crystal & symmetry & system & functional & remark & result & experiment \\
\hline
InAgO & Cmme & - & PBEsol+U & doubtful & average DOS within approximately ±0.2 eV of the Fermi level 0.070 states/eV per atom & - \\
copper(II) selenide & Pmmn & - & r2SCAN+D3(BJ) & - & crystallographic density D$_x$ 6.624 g/cm3; average distance from each atom to its closest neighbor 2.400 Å; a-axis length 2.819 Å; cell length b 3.920 Å; unit cell dimension c 6.465 Å; mean Se-site bond distance (CN = 4) 2.520 Å & CuSe (klockmannite (α), P63/mmc): density = 5.99 g/cm³ \\
In$_6$GaSb$_7$ & R3m & under biaxial strain of +1.6% in the (0001) plane, other dimensions fixed & r²SCAN & doubtful & average DOS within approximately ±0.4 eV of the Fermi level 0.040 states/eV per atom & - \\
rock-salt KBr & Fm-3m & at 2 GPa & LDA & - & average electron effective mass 0.33 mₑ & KBr (Fm-3m) at ambient pressure: electron mass = 0.7 m_e (polaron mass, low temperature, cyclotron resonance) \\
Co$_5$Cu & P-3m1 & -1.6% (0001) biaxial strain & GGA-PBE & - & ε$_{zz}$ (z normal to the (0001) plane) 0.925 % & - \\
Sr$_2$TiRuO$_6$ & P4/mmm & - & MACE-MPA-0 (machine-learned potential) & - & mean atomic volume 12 Å³/atom & - \\
GaAlAs$_2$ & P3m1 & - & GGA-PBEsol & - & crystallographic density D$_x$ 4.485 g/cm3; average distance from each atom to its closest neighbor 2.454 Å; a-axis length 4.001 Å; unit cell dimension c 19.76 Å; mean As-site bond distance (CN = 4) 2.456 Å & - \\
Sr2LaTaAs4 & C2/m & - & GGA-PBEsol & - & mean atomic volume 26 Å³/atom & - \\